Simulation summary

At the r²SCAN+U level, Co3FeP4O16 (#6) shows an effective mass of holes in the b direction of 4.7 mₑ, an effective mass of holes in a direction inclined at 3° to [10−1] of 6.7 mₑ and a mh* (23° from a*) of 12 mₑ.
At the DFT (r2SCAN) level, Sn2AlPd4Sr (#166) shows a bulk modulus K of 80 GPa.
At the r²SCAN+rVV10 level, Bi4Rh4Sr3 (#217) shows a N(EF) including spin-orbit coupling of 0.57 per eV per atom.
At the r²SCAN+rVV10 level, C12H18N2O3S (#2) shows an effective electron mass at 7° to the a direction of 1.7 mₑ and an electron effective mass me* (7° off the b-axis) of 12 mₑ.
According to r²SCAN+U, NpInCsCl6 (#149) has a magnetic moment of 0.33 μB/atom.
At the DFT (r2SCAN) level, SnScAuSeS2 (#63) shows a Vzz at the Sc nucleus of 1.96 ×10²¹ V/m², a Sc quadrupolar asymmetry parameter ηQ of 0.21, a magnitude of e²qQ/h at the Sc site of 10.4 MHz, a position of the highest-frequency peak in the scandium NQR spectrum of 2.23 MHz, a Vzz at the Sn nucleus of 19.3 ×10²¹ V/m² and a Sn quadrupolar asymmetry parameter ηQ of 0.40.
According to DFT (r2SCAN), Er2SrO4 (#62) has a bulk/shear modulus ratio of 1.76, a speed of longitudinal sound waves of 5.33 km/s, a shear wave velocity of 3.03 km/s, a mean sound speed of 3.36 km/s, a Debye temperature TD of 414 K and a minimal lattice thermal conductivity (k_min) of 1.1 W/mK.
At the r²SCAN+rVV10 level, AsPS3 (#46) shows a m*_DOS (electrons) of 2.0 mₑ, an effective density of states for electrons at T = 300 K of 6.9e+19 cm^-3, an energy separation to the next conduction band of 0.38 eV, an effective hole mass of 1.1 mₑ, a hole density-of-states effective mass of 1.0 mₑ and a NV (300 K) of 2.7e+19 cm^-3.
At the DFT (r2SCAN) level, AuTh2Si3 (#187) shows an ε′(633 nm) of 0.77 and an optical dielectric constant (imaginary part, 633 nm) of 23.
According to DFT (r2SCAN), Au2Mg3Sr2 (#12) has a ρ × λ (worst axis) of 26.9 ×10⁻¹⁶ Ω m².
According to DFT (r2SCAN), Al3NiMg3Si2 (#189) has a ρ × λ (worst axis) of 28.7 ×10⁻¹⁶ Ω m².
According to DFT (r2SCAN), In6MgSc (#123) has a Vzz at the Sc nucleus of 0.28 ×10²¹ V/m², a Sc quadrupolar asymmetry parameter ηQ of 0.00, a magnitude of e²qQ/h at the Sc site of 1.49 MHz, a position of the highest-frequency peak in the scandium NQR spectrum of 0.319 MHz, a Vzz at the Mg nucleus of -0.38 ×10²¹ V/m² and a Mg quadrupolar asymmetry parameter ηQ of 0.00.
According to DFT (r2SCAN), Sr3Cu2O4Cl2 (I4/mmm) has an effective mass of holes in the a–b plane of 0.35 mₑ.
At the DFT (r2SCAN) level, AlCuIrMg (#216) shows an atomic volume of 13.9 Å^3/atom.
At the r²SCAN+rVV10 shifted to the HSE06 gap level, CsFe4HC13O13 (Cc) shows a theoretical energy difference ΔE (absorption onset minus band gap) of 0.00 eV, a direct absorption onset at α = 10 μm⁻¹ of 2.68 eV, an optical absorption coefficient for vertical transitions at a wavelength of 589 nm of 0.00 per μm and a limiting efficiency of a 0.5-micrometre-thick solar cell based on the direct absorption spectrum of 5.5 %.
At the r²SCAN+U level, CaMn2F6 (P42/mnm) shows an average manganese spin moment with its induced spin polarisation included of 5 Bohr magnetons.